Simulation summary

Calculations on cubic CoGeSi (F-43m, no. 216) with MACE-MPA-0 (machine-learned potential) yield a G_Hill of 48.76 GPa, a Hill-averaged Young's modulus of 132.7 GPa, a single-crystal elastic constant C11 of 204.6 GPa, a single-crystal elastic constant C12 of 135.3 GPa, a single-crystal elastic constant C44 of 61.29 GPa and a Poisson's ratio (Hill) of 0.360.

Calculations on Rh3CuIn4 (P4/mmm) with r²SCAN yield a DOS within ~0.2 eV of E_F of 0.371 states/eV per atom.

With HSE06+D3(BJ), we obtain for Janus SnSSe (ε_[11-20] = +3%, uniaxial) a theoretical lowest direct bandgap of 2.013 eV.

Calculations on orthorhombic In₃P₂As (Pmm2, no. 25) with GGA-PBEsol yield a heat of formation of -0.2 eV per atom.

With PET-MAD-S 1.6 (machine-learned potential), we obtain for tetragonal ordered ZnS₀.₂₅Se₀.₂₅Te₀.₅ (P-42m, no. 111) a single-crystal elastic constant C44 of 36.20 GPa, a Poisson's ratio (Hill) of 0.289, a polycrystalline longitudinal sound velocity of 4.161 km/s, a transverse wave speed c_T in a polycrystalline solid of 2.267 km/s and a θ_D from elastic constants of 258.6 K.

Calculations on tetragonal lead cadmium tin antimonide (PbCdSn₂Sb₄) (I-4, no. 82) ((001) in-plane biaxial strain of +1.6%) with r²SCAN+rVV10 yield a DOS within ~0.2 eV of E_F of 0.304 states/eV per atom, a strain energy of 1.426 meV per atom and a mean in-plane normal stress in the tension-positive convention of 0.372 GPa.

Calculations on cubic magnesium sulfide (MgS₂) (Pa-3, no. 205) with PET-OMAD-S (machine-learned potential) yield a Tr(κ_L)/3 at 300 K of 9.663 W/m-K and an average κ_L at 300 K (isotopically pure) of 9.851 W/m-K.

With GGA-PBEsol, we obtain for hexagonal Hf₂CSe (P6₃/mmc, no. 194) a compression modulus of 174 GPa.

With GGA-PBEsol, we obtain for Cs2TiF6 (Fm-3m) a median optical transition energy of 11.77 eV.

With MACE-MPA-0 (machine-learned potential), we obtain for hexagonal zinc telluride (P6₃mc, no. 186) (+3% (11-20) biaxial strain, out-of-plane dimension fixed) a strain energy of 16.96 meV per atom and a mean in-plane normal stress in the tension-positive convention of 2.825 GPa.

With PBEsol+DMFT, we obtain for monoclinic magnesium vanadium oxide (Mg₅VO₆) (C2/m, no. 12) a max. long-lived d moment (PM state) of 2.922 μB and a maximum equal-time d-shell moment of 2.993 μB.

Calculations on rhombohedral lutetium sulfide (Lu₃S₂) (R-3m, no. 166) with r²SCAN yield a density ρ of 8.897 g/cm^3, an avg. NN distance r_NN of 2.694 Å, a unit cell dimension a of 3.701 Å, a lattice constant c of 27.80 Å and an average first-shell bond length around the Lu site of 2.702 Å.